Simulation summary

1. In2Si2O7 (P21/c, No. 14): a fit to the RPA's screening (on r2SCAN's bands) range-separation parameter μ 1.42 Å⁻¹
2. half-Heusler ScNiSb: a fit to the RPA's screening (on r2SCAN's bands) range-separation parameter μ 1.36 Å⁻¹